Relaxed structures from a DFT study of the reaction Si* + 2 GaCl3(g) → [2 Ga in Si's place, with 2 Cl adsorbed]* + SiCl4(g) at a top Si atom (originally bonded to 4 O) on amorphous SiO2 with 1.4 free OH per nm²

They can include metastable forms and reference structures, such as a clean host or a free molecule. Learned potentials proposed many of the starting structures, and made any amorphous part.

A slab (Cl2Ga2H8O58Si28), relaxed in r2SCAN+rVV10 with the first 34 atoms held:
98
Lattice="12.0481 0 0 -0.1842 12.0409 0 0 0 30" pbc="T T F"
H 6.495 8.504 6
H 1.397 2.37 6.221
H 5.891 4.253 6.189
H 11.44 11.547 6.235
O 0.269 11.591 6.618
O 0.771 2.226 6.933
O 8.161 3.645 7.092
H 10.633 4.226 7.212
Si 6.606 3.958 7.436
Si 6.571 8.685 7.449
Si 0.771 0.764 7.654
O 7.192 10.182 7.744
H 2.94 4.14 7.884
Si 9.444 3.98 8.027
O 5.941 2.668 8.148
O 7.549 7.546 8.092
O 5.076 8.57 8.086
O 2.237 0.405 8.21
O 6.488 5.182 8.481
O 9.145 0.083 8.704
O 11.695 0.874 8.784
O 9.067 5.368 8.81
O 3.884 10.753 8.875
O 9.703 2.679 8.951
Si 7.654 6.183 8.968
Si 7.948 10.878 9.001
Si 3.326 0.06 9.346
Si 10.2 1.178 9.301
Si 4.285 9.267 9.312
O 8.806 9.659 9.647
O 2.968 8.441 9.835
O 6.863 11.426 10.101
O 5.329 9.28 10.562
O 2.308 11.819 10.685
Si 3.028 4.291 9.379
O 4.463 1.144 9.637
Si 5.361 2.464 9.622
O 3.032 5.882 9.583
O 4.413 3.703 10.021
O 1.809 3.636 10.237
O 6.702 2.335 10.517
O 7.305 6.416 10.532
Si 2.846 7.058 10.65
O 10.373 1.076 10.885
Si 9.127 9.441 11.265
O 1.424 6.925 11.399
O 9.084 3.201 11.615
O 11.751 3.213 11.732
O 4.109 7.1 11.676
O 10.573 10.007 11.693
Si 7.063 11.525 11.696
Si 7.675 2.445 11.77
Si 1.316 3.368 11.77
O 8.953 7.911 11.784
Si 10.444 2.316 11.94
Si 5.012 8.432 11.936
Si 7.617 6.993 12.007
Si 1.986 0.307 12.15
O 7.991 10.282 12.074
O 8.136 0.85 12.176
O 1.977 1.949 12.247
O 6.417 7.949 12.546
O 0.297 11.824 12.458
O 5.744 11.771 12.585
O 1.635 4.686 12.712
Si 0.983 6.22 12.803
O 4.181 9.412 12.873
O 6.816 2.985 12.981
O 11.435 6.034 12.975
Si 11.258 10.735 12.997
O 7.757 5.831 13.12
O 2.837 11.731 13.238
O 10.315 1.667 13.382
O 0.069 9.597 13.78
Si 9.105 0.6 13.929
Si 3.583 10.465 13.931
O 10.028 11.369 13.889
O 1.459 7.278 13.966
Si 5.991 11.957 14.239
O 7.582 11.63 14.392
Ga 10.511 6.021 14.479
Si 7.009 2.586 14.556
Si 1.167 8.756 14.65
Si 7.649 5.377 14.72
O 5.888 1.425 14.8
O 8.447 1.887 14.811
O 2.522 9.628 14.793
O 4.837 10.993 14.842
O 9.186 5.003 15.051
Cl 9.745 8.134 15.126
O 6.823 4.045 15.21
H 7.059 7.462 15.303
O 6.922 6.549 15.56
O 11.574 5.929 16.082
O 0.667 8.575 16.164
H 11.188 5.232 16.631
Ga 11.34 7.684 16.793
Cl 10.596 7.728 18.75

A slab (Cl2Ga2H8O58Si28), relaxed in r2SCAN+rVV10 with the first 34 atoms held:
98
Lattice="12.0481 0 0 -0.1842 12.0409 0 0 0 30" pbc="T T F"
H 6.495 8.504 6
H 1.397 2.37 6.221
H 5.891 4.253 6.189
H 11.44 11.547 6.235
O 0.269 11.591 6.618
O 0.771 2.226 6.933
O 8.161 3.645 7.092
H 10.633 4.226 7.212
Si 6.606 3.958 7.436
Si 6.571 8.685 7.449
Si 0.771 0.764 7.654
O 7.192 10.182 7.744
H 2.94 4.14 7.884
Si 9.444 3.98 8.027
O 5.941 2.668 8.148
O 7.549 7.546 8.092
O 5.076 8.57 8.086
O 2.237 0.405 8.21
O 6.488 5.182 8.481
O 9.145 0.083 8.704
O 11.695 0.874 8.784
O 9.067 5.368 8.81
O 3.884 10.753 8.875
O 9.703 2.679 8.951
Si 7.654 6.183 8.968
Si 7.948 10.878 9.001
Si 3.326 0.06 9.346
Si 10.2 1.178 9.301
Si 4.285 9.267 9.312
O 8.806 9.659 9.647
O 2.968 8.441 9.835
O 6.863 11.426 10.101
O 5.329 9.28 10.562
O 2.308 11.819 10.685
Si 3.025 4.292 9.378
O 4.463 1.145 9.637
Si 5.358 2.467 9.621
O 3.027 5.882 9.581
O 4.41 3.705 10.02
O 1.807 3.635 10.236
O 6.695 2.343 10.525
O 7.313 6.413 10.533
Si 2.844 7.058 10.649
O 10.373 1.074 10.885
Si 9.129 9.44 11.266
O 1.421 6.925 11.397
O 9.084 3.201 11.612
O 11.751 3.21 11.734
O 4.106 7.098 11.676
O 10.577 10.004 11.697
Si 7.065 11.524 11.696
Si 7.676 2.445 11.771
Si 1.315 3.367 11.77
O 8.956 7.91 11.787
Si 10.443 2.314 11.939
Si 5.01 8.43 11.934
Si 7.616 6.997 12.009
O 7.998 10.285 12.074
Si 1.988 0.305 12.151
O 8.132 0.852 12.173
O 1.977 1.948 12.248
O 6.416 7.949 12.532
O 0.3 11.82 12.461
O 5.746 11.765 12.587
O 1.633 4.685 12.712
Si 0.98 6.219 12.8
O 4.175 9.412 12.866
O 6.831 2.986 12.993
O 11.432 6.035 12.97
Si 11.261 10.729 13.001
O 7.755 5.827 13.118
O 2.839 11.731 13.241
O 10.31 1.666 13.382
O 0.071 9.594 13.79
Si 9.11 0.594 13.936
Si 3.585 10.462 13.929
O 10.036 11.367 13.895
O 1.46 7.274 13.965
Si 5.995 11.946 14.239
O 7.587 11.628 14.391
Ga 10.512 6.023 14.477
Si 7.017 2.572 14.564
Si 7.657 5.364 14.703
Si 1.173 8.751 14.653
O 5.894 1.415 14.804
O 8.455 1.878 14.829
O 2.526 9.625 14.795
O 4.837 10.99 14.843
O 9.191 4.991 15.044
O 6.827 4.034 15.223
Cl 9.757 8.115 15.162
O 6.974 6.619 15.462
O 11.601 5.905 16.063
O 0.688 8.562 16.173
H 6.524 6.443 16.29
H 11.232 5.201 16.612
Ga 11.358 7.659 16.783
Cl 10.654 7.653 18.762

A slab (Cl2Ga2H8O58Si28), relaxed in r2SCAN+rVV10 with the first 34 atoms held:
98
Lattice="12.0481 0 0 -0.1842 12.0409 0 0 0 30" pbc="T T F"
H 6.495 8.504 6
H 1.397 2.37 6.221
H 5.891 4.253 6.189
H 11.44 11.547 6.235
O 0.269 11.591 6.618
O 0.771 2.226 6.933
O 8.161 3.645 7.092
H 10.633 4.226 7.212
Si 6.606 3.958 7.436
Si 6.571 8.685 7.449
Si 0.771 0.764 7.654
O 7.192 10.182 7.744
H 2.94 4.14 7.884
Si 9.444 3.98 8.027
O 5.941 2.668 8.148
O 7.549 7.546 8.092
O 5.076 8.57 8.086
O 2.237 0.405 8.21
O 6.488 5.182 8.481
O 9.145 0.083 8.704
O 11.695 0.874 8.784
O 9.067 5.368 8.81
O 3.884 10.753 8.875
O 9.703 2.679 8.951
Si 7.654 6.183 8.968
Si 7.948 10.878 9.001
Si 3.326 0.06 9.346
Si 10.2 1.178 9.301
Si 4.285 9.267 9.312
O 8.806 9.659 9.647
O 2.968 8.441 9.835
O 6.863 11.426 10.101
O 5.329 9.28 10.562
O 2.308 11.819 10.685
Si 3.062 4.287 9.362
O 3.144 5.88 9.521
O 4.475 1.135 9.64
Si 5.375 2.456 9.629
O 4.426 3.689 10.03
O 1.832 3.637 10.209
O 7.358 6.399 10.545
O 6.7 2.364 10.555
Si 2.866 7.031 10.593
O 10.39 1.066 10.878
O 1.395 6.78 11.22
Si 9.111 9.47 11.261
O 9.129 3.203 11.605
O 10.557 10.07 11.642
O 11.791 3.199 11.723
Si 1.357 3.34 11.741
O 4.077 7.117 11.677
Si 7.054 11.559 11.703
Si 7.707 2.471 11.785
O 8.983 7.948 11.787
Si 10.478 2.305 11.928
Si 5.019 8.424 11.95
Si 7.68 6.991 12.019
O 7.972 10.302 12.077
Si 1.992 0.289 12.151
O 8.148 0.872 12.166
O 2.015 1.929 12.235
O 6.422 7.892 12.518
O 0.296 11.833 12.46
O 5.744 11.845 12.605
O 1.716 4.646 12.676
Si 1.104 6.186 12.708
O 6.928 3.048 13.035
O 4.238 9.387 12.971
Si 11.253 10.736 12.957
O 7.93 5.859 13.144
O 11.618 6.125 13.194
O 2.802 11.668 13.246
O 10.361 1.624 13.355
O 1.811 7.339 13.647
O 0.057 9.531 13.662
Si 9.151 0.579 13.945
O 10.051 11.331 13.907
Si 3.567 10.445 13.991
Si 6.182 0.015 14.263
Si 1.172 8.632 14.42
O 7.585 11.669 14.385
Si 7.218 2.68 14.602
Si 7.928 5.657 14.784
O 2.426 9.6 14.836
O 6.03 1.549 14.854
O 8.595 1.872 14.869
Ga 11.104 6.332 14.895
O 4.795 11.115 14.861
O 7.348 4.166 15.239
O 9.434 5.911 15.307
O 6.987 6.764 15.492
H 6.043 6.608 15.554
O 0.25 7.877 15.595
O 0.067 5.41 16.213
H 11.608 4.8 16.76
Cl 3.076 6.741 16.935
Ga 0.962 6.885 17.062
Cl 0 7.311 18.896

A slab (Cl2Ga2H8O58Si28), relaxed in r2SCAN+rVV10 with the first 34 atoms held:
98
Lattice="12.0481 0 0 -0.1842 12.0409 0 0 0 30" pbc="T T F"
H 6.495 8.504 6
H 1.397 2.37 6.221
H 5.891 4.253 6.189
H 11.44 11.547 6.235
O 0.269 11.591 6.618
O 0.771 2.226 6.933
O 8.161 3.645 7.092
H 10.633 4.226 7.212
Si 6.606 3.958 7.436
Si 6.571 8.685 7.449
Si 0.771 0.764 7.654
O 7.192 10.182 7.744
H 2.94 4.14 7.884
Si 9.444 3.98 8.027
O 5.941 2.668 8.148
O 7.549 7.546 8.092
O 5.076 8.57 8.086
O 2.237 0.405 8.21
O 6.488 5.182 8.481
O 9.145 0.083 8.704
O 11.695 0.874 8.784
O 9.067 5.368 8.81
O 3.884 10.753 8.875
O 9.703 2.679 8.951
Si 7.654 6.183 8.968
Si 7.948 10.878 9.001
Si 3.326 0.06 9.346
Si 10.2 1.178 9.301
Si 4.285 9.267 9.312
O 8.806 9.659 9.647
O 2.968 8.441 9.835
O 6.863 11.426 10.101
O 5.329 9.28 10.562
O 2.308 11.819 10.685
Si 3.029 4.286 9.375
O 4.465 1.14 9.639
Si 5.36 2.463 9.621
O 3.058 5.877 9.564
O 4.41 3.697 10.024
O 1.807 3.62 10.223
O 6.696 2.336 10.523
O 7.307 6.42 10.528
Si 2.847 7.048 10.631
O 10.387 1.085 10.887
O 1.407 6.889 11.336
Si 9.125 9.432 11.263
O 9.075 3.204 11.616
O 11.738 3.243 11.732
O 4.097 7.103 11.674
O 10.588 9.974 11.709
Si 7.066 11.531 11.698
Si 7.667 2.452 11.775
Si 1.306 3.372 11.759
O 8.952 7.912 11.784
Si 10.44 2.333 11.943
Si 5.01 8.427 11.936
Si 7.62 6.992 12.007
O 8.01 10.298 12.073
Si 2.005 0.296 12.155
O 8.133 0.858 12.176
O 1.917 1.927 12.239
O 6.416 7.948 12.533
O 0.373 11.683 12.53
O 5.753 11.773 12.597
O 1.676 4.683 12.679
Si 1.026 6.22 12.779
O 4.184 9.404 12.892
O 6.812 2.992 12.99
Si 11.223 10.712 13.017
O 7.737 5.812 13.095
O 11.515 6.123 13.098
O 2.911 11.781 13.218
O 10.324 1.65 13.372
O 1.654 7.349 13.826
Si 9.1 0.616 13.935
Si 3.608 10.496 13.918
O 10.008 11.363 13.887
O 11.899 9.541 14.021
Si 5.999 11.976 14.252
O 7.587 11.646 14.4
Si 7.024 2.608 14.566
Si 7.879 5.304 14.645
Si 1.242 8.687 14.643
O 5.902 1.447 14.819
O 8.457 1.9 14.811
O 9.373 4.803 14.832
Ga 10.868 5.777 14.758
O 2.463 9.725 14.758
O 4.845 11.009 14.855
O 6.906 4.092 15.206
O 10.063 7.49 15.294
O 7.519 6.641 15.543
H 9.111 7.397 15.525
Ga 10.969 8.97 15.869
Cl 0.308 5.072 16.115
O 0.607 8.393 16.084
H 7.061 6.505 16.376
Cl 9.93 10.37 17.026

A slab (Cl2Ga2H8O58Si28), relaxed in r2SCAN+rVV10 with the first 34 atoms held:
98
Lattice="12.0481 0 0 -0.1842 12.0409 0 0 0 30" pbc="T T F"
H 6.495 8.504 6
H 1.397 2.37 6.221
H 5.891 4.253 6.189
H 11.44 11.547 6.235
O 0.269 11.591 6.618
O 0.771 2.226 6.933
O 8.161 3.645 7.092
H 10.633 4.226 7.212
Si 6.606 3.958 7.436
Si 6.571 8.685 7.449
Si 0.771 0.764 7.654
O 7.192 10.182 7.744
H 2.94 4.14 7.884
Si 9.444 3.98 8.027
O 5.941 2.668 8.148
O 7.549 7.546 8.092
O 5.076 8.57 8.086
O 2.237 0.405 8.21
O 6.488 5.182 8.481
O 9.145 0.083 8.704
O 11.695 0.874 8.784
O 9.067 5.368 8.81
O 3.884 10.753 8.875
O 9.703 2.679 8.951
Si 7.654 6.183 8.968
Si 7.948 10.878 9.001
Si 3.326 0.06 9.346
Si 10.2 1.178 9.301
Si 4.285 9.267 9.312
O 8.806 9.659 9.647
O 2.968 8.441 9.835
O 6.863 11.426 10.101
O 5.329 9.28 10.562
O 2.308 11.819 10.685
Si 3.025 4.285 9.375
O 4.467 1.141 9.636
Si 5.359 2.465 9.622
O 3.048 5.877 9.562
O 4.406 3.698 10.022
O 1.802 3.631 10.231
O 6.69 2.35 10.534
O 7.312 6.417 10.533
Si 2.862 7.049 10.631
O 10.381 1.077 10.886
Si 9.126 9.441 11.266
O 1.438 6.907 11.367
O 9.087 3.197 11.609
O 4.119 7.091 11.663
O 10.57 10.01 11.697
Si 7.058 11.523 11.697
Si 7.679 2.443 11.775
O 11.756 3.21 11.763
Si 1.323 3.358 11.769
O 8.956 7.913 11.791
Si 10.444 2.311 11.949
Si 5.011 8.429 11.934
Si 7.619 7.002 12.008
O 7.99 10.283 12.072
Si 1.985 0.292 12.154
O 8.126 0.849 12.172
O 1.97 1.933 12.244
O 6.416 7.951 12.539
O 0.31 11.782 12.491
O 5.736 11.764 12.584
O 1.684 4.672 12.702
Si 1.029 6.208 12.776
O 4.169 9.394 12.88
O 6.851 2.989 13.008
O 11.49 6.014 12.952
Si 11.249 10.706 13.02
O 7.736 5.829 13.115
O 2.852 11.732 13.233
O 10.297 1.651 13.385
O 0.008 9.541 13.82
Si 9.105 0.579 13.949
O 1.509 7.274 13.931
Si 3.572 10.455 13.931
O 10.025 11.352 13.91
Si 5.982 11.946 14.237
O 7.571 11.616 14.387
Ga 10.711 5.752 14.516
Si 7.026 2.565 14.577
Si 7.84 5.255 14.644
Si 1.156 8.723 14.648
O 5.888 1.42 14.804
O 9.332 4.68 14.767
O 2.485 9.64 14.785
O 4.825 10.987 14.844
O 8.449 1.85 14.855
O 6.876 4.052 15.225
O 10.193 7.385 15.382
O 7.573 6.572 15.594
H 9.241 7.353 15.618
O 0.689 8.482 16.166
Cl 0.097 5.298 16.256
H 7.135 6.425 16.436
Ga 11.44 7.479 16.8
Cl 10.616 7.614 18.727

A slab (Cl2Ga2H8O58Si28), relaxed in r2SCAN+rVV10 with the first 34 atoms held:
98
Lattice="12.0481 0 0 -0.1842 12.0409 0 0 0 30" pbc="T T F"
H 6.495 8.504 6
H 1.397 2.37 6.221
H 5.891 4.253 6.189
H 11.44 11.547 6.235
O 0.269 11.591 6.618
O 0.771 2.226 6.933
O 8.161 3.645 7.092
H 10.633 4.226 7.212
Si 6.606 3.958 7.436
Si 6.571 8.685 7.449
Si 0.771 0.764 7.654
O 7.192 10.182 7.744
H 2.94 4.14 7.884
Si 9.444 3.98 8.027
O 5.941 2.668 8.148
O 7.549 7.546 8.092
O 5.076 8.57 8.086
O 2.237 0.405 8.21
O 6.488 5.182 8.481
O 9.145 0.083 8.704
O 11.695 0.874 8.784
O 9.067 5.368 8.81
O 3.884 10.753 8.875
O 9.703 2.679 8.951
Si 7.654 6.183 8.968
Si 7.948 10.878 9.001
Si 3.326 0.06 9.346
Si 10.2 1.178 9.301
Si 4.285 9.267 9.312
O 8.806 9.659 9.647
O 2.968 8.441 9.835
O 6.863 11.426 10.101
O 5.329 9.28 10.562
O 2.308 11.819 10.685
Si 3.032 4.285 9.377
O 4.466 1.141 9.638
Si 5.364 2.46 9.622
O 3.051 5.876 9.571
O 4.414 3.696 10.024
O 1.808 3.629 10.23
O 6.709 2.33 10.511
O 7.322 6.422 10.534
Si 2.863 7.051 10.637
O 10.383 1.079 10.886
Si 9.122 9.443 11.264
O 1.436 6.911 11.373
O 9.081 3.199 11.623
O 11.747 3.223 11.741
O 4.118 7.097 11.67
O 10.569 10.013 11.695
Si 7.058 11.527 11.698
Si 7.67 2.446 11.773
Si 1.313 3.362 11.764
O 8.963 7.919 11.804
Si 10.443 2.317 11.946
Si 5.018 8.429 11.937
Si 7.626 6.993 12.017
O 7.99 10.286 12.074
Si 1.996 0.294 12.155
O 8.134 0.85 12.176
O 1.944 1.931 12.242
O 6.424 7.953 12.538
O 0.345 11.734 12.524
O 5.742 11.772 12.589
O 1.671 4.673 12.7
Si 1.011 6.206 12.776
O 11.47 6.005 12.939
O 4.182 9.401 12.883
O 6.797 2.986 12.972
Si 11.233 10.709 13.023
O 7.762 5.835 13.126
O 2.895 11.769 13.218
O 10.321 1.649 13.38
Si 9.092 0.605 13.931
O 1.478 7.281 13.932
O -0.095 9.493 13.867
Si 3.585 10.478 13.916
O 10.008 11.358 13.9
Si 5.982 11.967 14.246
O 7.572 11.637 14.399
Ga 10.651 5.813 14.497
Si 6.998 2.605 14.552
H 10.502 8.284 14.649
Si 7.755 5.352 14.718
Si 1.151 8.73 14.655
O 2.446 9.687 14.725
O 5.881 1.438 14.802
O 8.436 1.899 14.793
O 4.828 10.997 14.846
O 9.264 4.831 14.931
O 6.832 4.075 15.193
O 10.246 7.544 15.23
H 7.65 7.419 15.57
O 7.229 6.56 15.65
O 0.715 8.516 16.182
Cl -0.01 5.365 16.292
Ga 11.411 7.544 16.775
Cl 10.466 7.759 18.627
